Simulation summary

Cl1 F3 Li4 [Pm-3m] / MACE-MPA-0 (machine-learned potential) (remark: doubtful: the cell and its end members may not have kept one structure) / energy relative to the composition-weighted average of LiF and LiCl in their Fm-3m forms: 157.2 meV atom⁻¹